* unsupported slab model of β-Ga₂O₃(2̄01) built from 6 cation layers of the C2/m crystal, indexed on a 12.2 × 3.0 × 5.8 Å cell, 2×1 cell, with 2 H2O taken up on each face per 45 Å² cell: PBEsol on r2SCAN+rVV10 geometries (remark: not checked against measurements) energy relative to the bulk β (C2/m) phase and free H2O at 0 K -8.9 meV per cation